{"formula": "GeSSe", "sg": "P3m1", "xc": "PBE+D3(BJ)", "second-order elastic constant C44 [GPa]": 10.93, "highest Γ-point phonon frequency of the simulation cell [1/cm]": 346.9, "Poisson's ratio νH in the Hill approximation": 0.266}
{"formula": "Sc2AlGaO6", "sg": "R3", "xc": "MACE-MPA-0 (machine-learned potential)", "second-order elastic constant C44 [GPa]": 83.15, "highest Γ-point phonon frequency of the simulation cell [1/cm]": 654.9, "Poisson's ratio νH in the Hill approximation": 0.286, "longitudinal wave velocity of the polycrystalline aggregate [km s⁻¹]": 8.075, "vt (polycrystal) [km s⁻¹]": 4.423, "Debye temperature from elastic constants [K]": 670.4}